DFT results

## gas-phase dissociative electron attachment e⁻ + Ge(vinyl) → Ge⁻ + C2H3
CCSD(T)//ωB97X-D3(BJ) results
remark: not checked against measurements
thermodynamic threshold (T = 0 K): 1.71 eV

## gas-phase ion-pair formation e⁻ + TiCp(OMe) → TiCp⁺ + OCH3⁻ + e⁻
ωB97M-V//ωB97X-D3(BJ) results
remark: not checked against measurements
thermodynamic threshold (T = 0 K): 8.93 eV

## gas-phase dissociative ionization e⁻ + InMeF(dmp) → InF(dmp)⁺ + CH3 + 2 e⁻, dmp: 3-dimethylaminopropyl
PBE0-D3(BJ)//ωB97X-D3(BJ) results
remark: not checked against measurements
thermodynamic threshold (T = 0 K): 8.60 eV

## gas-phase dissociative ionization e⁻ + SiMe(OEt)2 → SiMe(OEt) + OEt⁺ (rearranged) + 2 e⁻
ωB97M-V//ωB97X-D3(BJ) results
remark: not checked against measurements
thermodynamic threshold (T = 0 K): 9.40 eV

## gas-phase ion-pair formation e⁻ + BCl2(NHMe) → BCl2⁻ + NHMe⁺ (rearranged) + e⁻
r2SCAN-D4//ωB97X-D3(BJ) results
remark: not checked against measurements
thermodynamic threshold (T = 0 K): 10.33 eV

## SnCl₂(OH)⁻ + OH channel of dissociative attachment to SnCl₂(OH)₂ in the gas phase
PBE0-D3(BJ)//ωB97X-D3(BJ) results
remark: not checked against measurements
thermodynamic threshold (T = 0 K): -0.21 eV

## NbBr₂ + O⁻ channel of DEA to gaseous NbOBr₂
PBE0-D3(BJ)//ωB97X-D3(BJ) results
remark: not checked against measurements
thermodynamic threshold (T = 0 K): 5.76 eV

## appearance of Cl⁺ from gaseous BClI₂ under electron impact (co-products: BI₂ + 2 e⁻)
r2SCAN-D4//ωB97X-D3(BJ) results
remark: not checked against measurements
thermodynamic threshold (T = 0 K): 17.82 eV

## gas-phase dissociative electron attachment e⁻ + Hf(EtCp)(NMe2) → Hf(NMe2) + EtCp⁻
r2SCAN-D4//ωB97X-D3(BJ) results
remark: not checked against measurements
thermodynamic threshold (T = 0 K): 2.52 eV

## the gas-phase dissociative ionization e⁻ + Rh(iPr-amd)(CO)2 → Rh(iPr-amd)(CO) + CO⁺ + 2 e⁻, iPr-amd: N,N'-diisopropylacetamidinato
B2GP-PLYP-D3(BJ)//ωB97X-D3(BJ) results
remark: not checked against measurements
thermodynamic threshold (T = 0 K): 16.45 eV

## gas-phase dissociative ionization e⁻ + In(CH2Ph)Cl2 → InCl2 + CH2Ph⁺ + 2 e⁻
ωB97M-V//ωB97X-D3(BJ) results
remark: not checked against measurements
thermodynamic threshold (T = 0 K): 9.34 eV

## gas-phase dissociative ionization e⁻ + MoCp(NO) → MoCp + NO⁺ + 2 e⁻
r2SCAN-D4//ωB97X-D3(BJ) results
remark: not checked against measurements; a ground state's spin is unsure
thermodynamic threshold (T = 0 K): 13.36 eV

## dissociative ionization of gas-phase TiClBr₃ by electron impact to give TiBr₃⁺ + Cl + 2e⁻
PBE0-D3(BJ)//ωB97X-D3(BJ) results
remark: not checked against measurements
thermodynamic threshold (T = 0 K): 12.49 eV

## the gas-phase dissociative electron attachment e⁻ + Ni(O2CH) → Ni + O2CH⁻
CCSD(T)//ωB97X-D3(BJ) results
remark: not checked against measurements
thermodynamic threshold (T = 0 K): 0.83 eV

## gas-phase dissociative electron attachment e⁻ + HfCl4(OMe2) → HfCl3(OMe2)⁻ + Cl
r2SCAN-D4//ωB97X-D3(BJ) results
remark: not checked against measurements
thermodynamic threshold (T = 0 K): 4.50 eV

## the gas-phase dissociative ionization e⁻ + AsH2Me → AsHMe + H⁺ + 2 e⁻
B2GP-PLYP-D3(BJ)//ωB97X-D3(BJ) results
remark: not checked against measurements
thermodynamic threshold (T = 0 K): 16.57 eV